DFT results

Ca3AlP3 (Pnma)
functional: DFT (r2SCAN)
crystallographic density Dx: 2.50 g cm⁻³
ΔE vs. competing phases: -31 meV/atom
cohesive energy: 4.13 eV per atom

NdPdSb (P6_3/mmc)
functional: DFT (r2SCAN)
crystallographic density Dx: 8.44 g cm⁻³
ΔE vs. competing phases: 40 meV/atom
Fermi-level density of states: 0.33 per eV per atom

CsNbRh5As2 (P4/mmm)
functional: DFT (PBE)
crystallographic density Dx: 8.20 g cm⁻³
cohesive energy: 5.25 eV per atom
Fermi-level density of states: 0.67 per eV per atom

CaLa2TiO6 (R-3)
functional: DFT (r2SCAN)
crystallographic density Dx: 5.64 g cm⁻³
ΔE vs. competing phases: 32 meV/atom
cohesive energy: 6.72 eV per atom